First-principles data

Al2ZnSiO6 [P4/mmm, tetragonal] | GGA-PBE (remark: doubtful: it includes the strain energy of another functional's geometry) | heat of formation -1.17 eV/atom
NiBa2Se3O9 [P-1, triclinic] | PBE+U | heat of formation -2.00 eV/atom
α-Si3N4 [P31c] | PW91 | heat of formation -1.22 eV/atom; vs experimental value: formation enthalpy -850.9 kJ/mol (α)
Co2Ta2O6F [Fd-3m, cubic] | PBE+U | heat of formation -2.43 eV/atom